* Ta4Mo intermetallic (R-3m): SevenNet-l3i5 (machine-learned potential) isotropic shear modulus μ (Hill approximation) 28.59 GPa, VRH Young's modulus 82.02 GPa, C11 243.3 GPa, C12 191.0 GPa, C13 187.9 GPa, C33 256.8 GPa